Simulation summary

Compound; Space group; Functional; Electronic DOS in a window of about ±0.2 eV centered on the Fermi energy [states/eV per atom]
trigonal Hf₂ZrSe₃Te₃; P3m1, no. 156; HSE03; 0.131
monoclinic Ti₃Sn₂N₅; C2/m, no. 12; r2SCAN; 0.454